Computed values

Task: estimate the EAM (force field) result for B2 MoW (Pm-3m).
Answer: mixing energy relative to Mo and W in the Im-3m structure 12.64 meV atom⁻¹

Q: What does PBE give for ordered Mo0.75W0.25 (Fm-3m) (remark: doubtful: it includes the strain energy of another functional's geometry)?
A: The mixing energy relative to Mo and W in the Im-3m structure is -5.017 meV atom⁻¹.